When β-Al1.5In0.25Ga0.25O3/β-Al0.75Ga1.25O3 on β-Ga2O3(−201) is calculated with a dielectric-dependent hybrid+SOC, the band offset CBM(β-Al₀.₇₅Ga₁.₂₅O₃) − CBM(β-Al₁.₅In₀.₂₅Ga₀.₂₅O₃) is -0.444 eV, the computed Eg(β-Al₁.₅In₀.₂₅Ga₀.₂₅O₃) is 6.254 eV and the computed Eg(β-Al₀.₇₅Ga₁.₂₅O₃) is 5.731 eV.

We ran r2SCAN on Si(111) with an Er₃Si₅ overlayer, with interfacial In and found that its energy per unit interface area is 0.57 J m⁻².

We ran HSE06 on Sn in place of Si at the interface of NiSi(101) on Si(111) (1.95×10¹⁴ per cm²) (remark: an idealized interface; the same calculation in r2SCAN failed its lab check) and found that its Schottky barrier height for electrons, φBn is 0.49 eV and its Schottky barrier height for holes is 0.67 eV.

When P-421m AgYTe2(001) on P-1 HfZrO4(001) [baddeleyite (001)] is calculated with r²SCAN+rVV10, the separation work is 0.95 J m⁻², the shortest interatomic distance across the interface is 2.16 angstrom and the dipole-induced potential shift at the interface is -0.39 eV.